First-principles data

DFT-r2SCAN gives tetragonal PaPd6Tl (P4/mmm, tetragonal) a mean interband ε″ (800–2500 nm) of 28.

DFT-r2SCAN predicts that trigonal SrCaZn2Si2 (P-3m1, trigonal) has a mean interband ε″ (800–2500 nm) of 8.5.

DFT-r2SCAN gives CaPdAu5 (I-4m2) a mean interband ε″ (800–2500 nm) of 36.

DFT-r2SCAN predicts that MgZr5Al3 (P63/mcm) has a mean interband ε″ (800–2500 nm) of 27.